formula & symmetry & functional & remark & mixing energy relative to Cu$_2$HgSiTe$_4$ and Ag$_2$HgSiTe$_4$ in the I$\bar{4}$2m structure [meV/atom] \\
\hline
CuAgHgSiTe4 & I-4 & HSE06 & doubtful: it includes the strain energy of another functional's geometry & 2.124 \\